Simulation summary

Crystal, Symmetry, Case, Method, Volume per atom [Å³/atom]
Hf₂OCl₅, I4/mmm, biaxially strained by +1% in the (001) plane, GGA-PBEsol, 27.3
MnAu₄S₄, I4̄2m, -, GGA-PBEsol, 20.4